Task: estimate the DFT (r2SCAN) result for indium-doped cubic-phase ZnS (F-43m) (In on 3.12% of Zn sites, 8.0×10²⁰ In atoms per cm³) (ordered array of charge-neutral dopants, undoped r2SCAN cell parameters, dopant point group -43m) (remark: not checked against measurements).
Answer: avg. NN bond length at the In atom 2.598 Å, In off-center displacement 0.00 Å, total magnetic moment per dopant 0.93 μB and average distance from the original host atom to its nearest neighbors before substitution 2.334 Å